Simulation summary

With transition-state theory on r2SCAN+rVV10, we obtain for MoCl5 adsorbed on a full inhibitor layer of 1,3-dimethylimidazol-2-ylidene (bound by IMe → C5H7N2* + ½ H2; 3.4 per nm²) on clean TiN(100) surface (1.78 nm² cell) (remark: not checked against measurements; with estimated vibrations) an Arrhenius Ea for molecular desorption at 400 °C of 4.79 eV, a log10 A (s⁻¹), molecular desorption, 400 °C of 19.3, a common logarithm of k_des in s⁻¹ for the molecularly adsorbed species leaving intact at 250 °C of -26.9, a common logarithm of k_des in s⁻¹ for the molecularly adsorbed species leaving intact at 400 °C of -16.6 and a common logarithm of k_des in s⁻¹ for the molecularly adsorbed species leaving intact at 550 °C of -10.1.
With LAK on r2SCAN geometries, we obtain for a Zn atom (bonded to 4 O; 3.86 Å from the defect) at an O vacancy (charge +2; the missing O was bonded to 1 Ga and 2 Zn; nearest metals Ga at 1.8 Å, Zn at 2.1 Å, Zn at 2.2 Å, Ga at 3.2 Å and Zn at 3.5 Å) in amorphous gallium zinc oxide with an atomic Ga:Zn ratio of 1:1 (remark: such values missed their lab check; a learned potential made the glass) a ⁶⁷Zn C_Q of 28.8 MHz.
Calculations on substrate-free 1L 2H-WS₂ with one Sc adatom with dielectric-dependent range-separated hybrid r2SCAN (remark: such values missed their lab check) yield a transition level ε(2+/1+) measured from the VBM of 0.60 eV, a transition level ε(2+/1+) measured down from the CBM of 2.32 eV, a vacuum-aligned ε(+2/+1) of -5.83 eV, a transition level ε(1+/0) measured from the VBM of 1.96 eV, a transition level ε(1+/0) measured down from the CBM of 0.97 eV and a vacuum-aligned ε(+1/0) of -4.48 eV.
With scalar-relativistic MP2, we obtain for an isolated system of one neutral scandium atom and one neutral krypton atom (lowest electronic state found, classical scattering by the repulsive part of the potential, by centre-of-mass energy) (remark: not checked against measurements) a transport cross section at 100 eV of 4.35 Å², a transport cross section at 300 eV of 2.52 Å² and a transport cross section at 1000 eV of 1.23 Å².
With transition-state theory on rev-vdW-DF2//r2SCAN+rVV10, we obtain for the reaction [C5HF6O2]* + Mo(CO)6 → [C5HF6O2]Mo(CO)5* + CO at a full inhibitor layer of hexafluoroacetylacetone (enol) (bound by Hhfac + OH* → C5HO2F6* + H2O; 2.7 per nm²), less one molecule per cell, on amorphous Al₂O₃ with 7.2 OH per 100 Å² of surface (1.11 nm² cell, gas at 10 Pa) (remark: not checked against measurements; one patch of a glass that a learned potential made; the slab has a lower form; with estimated vibrations) a log₁₀ of the net reaction rate per surface site (s⁻¹) at 150 °C, side reactions ignored of -20.0, a log₁₀ of the net reaction rate per surface site (s⁻¹) at 250 °C, side reactions ignored of -16.3 and a log₁₀ of the net reaction rate per surface site (s⁻¹) at 350 °C, side reactions ignored of -13.7.
With transition-state theory on HSE06-D3(BJ)//r2SCAN+rVV10, we obtain for the reaction H2 → H* + H* on wurtzite CoO(0001) with 5.7 bridging OH per nm² (a model of cobalt's native oxide) (1.40 nm² cell, gas at 10 Pa) (remark: r2SCAN+rVV10 missed its lab check on barriers; the product can fall back, so it assumes a further step that takes 1 s; with estimated vibrations) a log₁₀ of the net reaction rate per surface site (s⁻¹) at 150 °C, side reactions ignored of -8.4, a log₁₀ of the net reaction rate per surface site (s⁻¹) at 250 °C, side reactions ignored of -8.7, a log₁₀ of the net reaction rate per surface site (s⁻¹) at 350 °C, side reactions ignored of -8.9 and a log₁₀ of the net reaction rate per surface site (s⁻¹) at 450 °C, side reactions ignored of -9.1.
With DD-r2SCAN + one-dimensional multiphonon theory with HSE06 coupling, we obtain for a chromium-on-gallium substitution in zinc-blende GaAs (net spin 2 μB at charge +1 and 3 μB at charge 0) (remark: may be a broken-symmetry spin state; such values missed their lab check badly, and real capture can be far faster) a hole trapping cross-section at 300 K, direct multiphonon mechanism, trap charge 0 before capture of 2.6e-14 cm².
Calculations on gaseous Ni(mmp)2 (mmp: 1-methoxy-2-methyl-2-propoxo) with ωB97M(2)//PBE0-D3(BJ) yield a ΔE(BS singlet − triplet) of 2.6 kJ/mol.
When Mo (Im-3m) is measured, the mean surface energy is 1.96 J/m² (at melting point). With RPBE on rescaled PBEsol geometries, we obtain for cubic Mo(411) surface in Im3̄m, cubic (unreconstructed, vicinal to (211)) (remark: not checked against measurements) a surface energy σ of 2.92 J/m^2.
Calculations on a 5-atom Ag cluster on bare β-Si3N4(0001) (unreacted with the surface) with rev-vdW-DF2 (remark: the same calculation in r2SCAN+rVV10 missed its lab check; the surface is metastable, as it has a lower form; the flat form isn't level) yield an energy of the heaped or upright form less the flat-lying form of 0.00 eV.
With HSE06 on r2SCAN geometries, we obtain for a Zn atom (bonded to 4 O; 3.43 Å from the defect) at an O vacancy holding one H (charge -1; as H on metal; the missing O was bonded to 3 In; nearest metals In at 2.1 Å, In at 2.1 Å, In at 2.3 Å, In at 3.5 Å and Zn at 3.5 Å) in amorphous indium zinc oxide with an atomic In:Zn ratio of 1:5 (remark: such values missed their lab check; a learned potential made the glass; it may ionize in a larger cell; metals trap two of the electrons, and in HSE06 such forms are almost never as stable as charge +1) a ⁶⁷Zn C_Q of 29.9 MHz.
Calculations on an O atom (bonded to 4 In at 2.17 to 2.35 Å) in non-crystalline In–Ga–Zn oxide with [In]:[Ga]:[Zn] = 4:2:3 (defect-free, quenched sample 2) with HSE06 on r2SCAN geometries (remark: such values missed their lab check; a learned potential made the glass; the sign means little, as η is near 1) yield a ¹⁷O C_Q of -2.87 MHz.
Calculations on an O atom (bonded to 2 In and 1 Ga; 3.04 Å from the defect) at an O vacancy (charge 0; the missing O was bonded to 2 In and 1 Ga; nearest metals In at 1.7 Å, In at 1.7 Å, Ga at 2.6 Å, Ga at 3.1 Å and Ga at 3.3 Å) in amorphous indium gallium oxide with an atomic In:Ga ratio of 2:1 with r²SCAN (remark: not checked against measurements; a learned potential made the glass; it may ionize in a larger cell; with the core hole its sign may differ) yield a ΔEB(O 1s, initial state) with respect to the pristine-film O average of -0.33 eV and an O 1s binding energy shift without final-state effects, relative to the same atom in the absence of the defect of 0.04 eV.
With r²SCAN, we obtain for a Zn atom (bonded to 4 O; 3.96 Å from the defect) at an O vacancy (charge +2; the missing O was bonded to 1 In, 1 Ga and 2 Zn; nearest metals Zn at 1.8 Å, Zn at 1.8 Å, Ga at 2.7 Å, In at 3.0 Å and Zn at 3.0 Å) in a-InGaZnO₄ model prepared by cooling at 3 K/ps (remark: such values missed their lab check; a learned potential made the glass; includes a lasting rearrangement of the glass) a ⁶⁷Zn C_Q of 22.7 MHz and an EFG asymmetry parameter η of 0.57.
With r2SCAN-D4//ωB97X-D3(BJ), we obtain for the reaction P(O)H(g) + e⁻ → PH⁻(g) + O(g) (remark: not checked against measurements) a thermochemical threshold at 0 K of 4.69 eV.
With HISS, we obtain for a Si dangling bond (backed by three Si) near the interface of SiO2 on Si0.75Ge0.25(001) strained to Si (0.8 Å into the Si0.75Ge0.25 from interface 2, total charge 0, reaction: Si-H → bare Si + H on a nearby anion) (remark: one path at one site in one model; the same calculation in HSE06 missed its lab check) a ΔE‡ (forward) of 3.06 eV, a reverse energy barrier of 0.14 eV and an energy of reaction (final minus initial state) of 2.92 eV.
Calculations on interstitial O in the coincidence interface between N-terminated WC-type TaN(0001) and Si-terminated CoSi₂(111) (one solute atom per 0.86 nm², matched at 7:12 surface cells, rotated by 10.9°, TaN strained by -2.2% and -2.2%) with r²SCAN (remark: this method missed its lab check; an idealized interface, with no sites tried inside the TaN; a lower structure may exist; the clean interface may be only metastable; the fracture surfaces are metastable; a lower, rearranged form isn't counted; the conductor would break within itself first) yield a solute-induced change in the work of separation per solute atom in the Rice-Wang model, solute on the CoSi₂ side after fracture (negative = embrittling) of -0.21 eV and a change in work of separation per unit area, solute on the CoSi₂ fracture surface of -0.04 J/m^2.
With r2SCAN+rVV10, we obtain for antipolar orthorhombic (Pbca) ZrO2 with Sr on 6.25% of the cation sites and compensating vacancies on 3.12% of the O sites, with the dopants filling adjacent cation planes in turn, normal to the polar phase's c axis (stress-free, Zr30Sr2O62 cell) an average Bader charge per Sr atom of 1.59 e, an average Bader charge per Zr atom of 2.68 e and an average Bader charge per O atom of -1.35 e.
Calculations on the reaction SiClI2* → SiClI* + I* on Si-terminated IrSi(011) (axes b < a < c) with harmonic transition-state theory on r2SCAN+rVV10//rev-vdW-DF2 (remark: the same calculation in rev-vdW-DF2 missed its lab check on barriers) yield a log10(kf/s⁻¹) at 200 °C of 12.3, a log10(kf/s⁻¹) at 300 °C of 12.3, a log10(kf/s⁻¹) at 400 °C of 12.4 and a log10 of the reverse reaction rate per site in s⁻¹ at unit coverages and 300 °C of 5.1.
With HSE06 at r2SCAN's lattice, we obtain for a complex of potassium at an interstitial site and a carbon-on-oxygen substitution in quartz (SiO₂) in P3₂21, trigonal (charge +1, C1 symmetry, local vibrational mode: the only one, an asymmetric Si-C-Si stretch, in a phonon gap) (remark: its lab check passed, but had no case like this) a vibrational frequency in the harmonic approximation of 1038 cm⁻¹.
With HSE06 on r2SCAN geometries, we obtain for an O atom (bonded to 1 Ga and 2 Zn; 2.90 Å from the defect) at an O vacancy (charge 0; the missing O was bonded to 1 Ga and 2 Zn; nearest metals Ga at 1.6 Å, Zn at 1.6 Å, Zn at 1.7 Å, Zn at 3.2 Å and Ga at 3.3 Å) in amorphous gallium zinc oxide with an atomic Ga:Zn ratio of 1:5 (remark: such values missed their lab check; a learned potential made the glass) a ¹⁷O C_Q of 4.80 MHz.
With r2SCAN with a full core hole, we obtain for an O atom (neighbours In at 2.03 Å (which has 6 O), In at 2.06 Å (6 O), In at 2.09 Å (6 O)) in non-crystalline In–Ga–Zn oxide with [In]:[Ga]:[Zn] = 3:1:1 (defect-free, quenched sample 2, 1 eV broadening, energy scale calibrated to ZnO's measured peak) (remark: such values missed their lab check; a learned potential made the glass) a X-ray absorption onset E_onset at the O K edge (0.25 Mb criterion) of 531.58 eV, a centre of gravity of the oxygen K-edge X-ray absorption spectrum over 528–548 eV of 538.36 eV, an O K-edge XAS peak position (1st of 2 peaks) of 533.5 eV and an O K-edge NEXAFS peak energy (2nd peak out of 2) of 538.2 eV.
With GGA-PBEsol, we obtain for a cobalt-on-molybdenum substitution in cubic Mo₃Al in Pm3̄n, cubic (remark: not checked against measurements; it's magnetic in only some functionals) a relative formation energy of Co (most stable site = 0) under extreme Mo-rich conditions, at which a native defect forms at no energy cost of 1.41 eV, a relative formation energy of Co (most stable site = 0) under extreme Al-rich conditions, at which a native defect forms at no energy cost of 0.00 eV and a formation energy above that of the most favorable Co site, for chemical potentials at the middle of their allowed range of 0.05 eV.
With rev-vdW-DF2, we obtain for the reaction HCN* → CH* + N* on Si-terminated PtSi(011) (axes b < a < c) (remark: the surface itself rearranges; a much lower path may exist) a C–N distance in the transition state, breaking bond of 2.13 Å, an abs(ν_imag) at the TS, rigid slab of 355 cm⁻¹, a Bader charge on the adsorbate in the transition state (net) of -2.92 e and a ΔZPE‡ (forward) of -0.06 eV.
Calculations on the gas-phase reaction SiCl3(OPh) → SiCl3 + OPh with ωB97M-V//PBE0-D3(BJ) (remark: not checked against measurements) yield a DH_298 (bond dissociation enthalpy) of 414.5 kJ/mol, a Gibbs free energy of reaction at 298 K and 1 bar of 359 kJ/mol, a Gibbs free energy of reaction at 500 K and 1 bar of 318 kJ/mol and a Gibbs free energy of reaction at 700 K and 1 bar of 277 kJ/mol.
Calculations on the gas-phase reaction [CuI]2 → 2 CuI with r2SCAN-D4//PBE0-D3(BJ) (remark: not checked against measurements) yield a heat of dissociation at 298 K of 247.0 kJ/mol.
Calculations on a polycrystalline fcc Ir interconnect line with a 1 nm nonconducting liner (trench twice as deep as wide, 295 K, diffuse walls, grains as long as the conductor is wide) with r2SCAN + a Boltzmann-Landauer line model (remark: not checked against measurements; some of the line model's inputs missed their lab checks; the comparison may favor copper; the functionals differ widely on the bulk resistivity) yield a resistance ratio versus Cu with 1 nm liner at 10 nm trench width of 1.61, a resistance ratio versus Cu with 1 nm liner at 20 nm trench width of 1.79 and a resistance ratio versus Cu with 1 nm liner at 50 nm trench width of 2.15.
With rev-vdW-DF2, we obtain for SiH₃ adlayer on the Si-terminated CoSi₂ (111) facet (1.12 nm² cell) (remark: not checked against measurements) an E_f per adsorbate at 6.3 nm⁻² (average, referenced to SiH₄(g) and H₂(g)) of -0.67 eV, an E_f per adsorbate at 7.2 nm⁻² (average, referenced to SiH₄(g) and H₂(g)) of -0.58 eV and an E_f per adsorbate at 8.1 nm⁻² (average, referenced to SiH₄(g) and H₂(g)) of -0.48 eV.
Calculations on a Cl atom (in Cl3Hf; bonded to Hf; accepting an H bond from N; one of 3 alike) of the adsorbed product of the step N-H* + HfCl4 → N-HfCl3* + HCl on AlN (101̄0) face with all top aluminum sites singly occupied by NH₂ and all top nitrogen sites singly occupied by hydrogen (coverage 1.08 per nm²) with r2SCAN ΔSCF on r2SCAN+rVV10 geometries (remark: not checked against measurements; the product may have lower forms) yield a Cl 2p3/2 core-electron binding energy shift (ΔCEBE) relative to Cl bound to Hf in an isolated HfCl₄ molecule of -3.38 eV, a ΔBE_initial(Cl 2p3/2) vs. Cl bonded to Hf in HfCl₄(g) of -2.28 eV and a final-state contribution to the Cl 2p3/2 core-level shift relative to Cl bonded to Hf in gas-phase HfCl₄ of -1.10 eV.
With r2SCAN-D4//ωB97X-D3(BJ), we obtain for the gas-phase dissociative electron attachment e⁻ + InMe2(iBu) → InMe2 + iBu⁻ (remark: not checked against measurements) a thermochemical threshold at 0 K of 2.37 eV.
With r2SCAN + transition-state theory with r2SCAN vibrations, we obtain for NbSi2 in P6222 (0.2 at.% excess Nb) (remark: this method missed its lab check on diffusion in compounds; a lower path may exist) a diffusion activation energy Q of Nb in the c direction at 300 °C (net atomic transport, not tracer) of 1.66 eV, a log10 of the mass-transport (non-tracer) diffusion coefficient of Nb along the c axis in cm²/s at 100 °C of -27.1, a log10 of the mass-transport (non-tracer) diffusion coefficient of Nb along the c axis in cm²/s at 300 °C of -19.1, a log10 of the mass-transport (non-tracer) diffusion coefficient of Nb along the c axis in cm²/s at 400 °C of -17.0, a pre-exponential factor of the net-transport (non-tracer) diffusion coefficient of Nb along the c axis of 3e-05 cm²/s and a ΔV* for Nb diffusion ∥ c (net transport, not tracer) of 0.26 atomic volumes.
With r2SCAN + Boltzmann transport, we obtain for L12 Al3Zr(111) roughened by 0.5 monolayer of its own atoms on random lattice sites (mean of 2 samples, 116 Å² surface cell) (remark: this method missed its lab check on pure metals; a wider cell would probably scatter more) a drift-momentum loss fraction 1 − p on electron scattering (specular = 0) of 0.606 and a dρ/d(1/t) per surface in the thick-film limit of 10.64 μΩ cm nm.